Simulation summary

crystal  symmetry  functional  V/N [A^3/atom]
orthorhombic TaTi$_{3}$V$_{2}$Cu$_{2}$  Pmm2  BEEF-vdW  15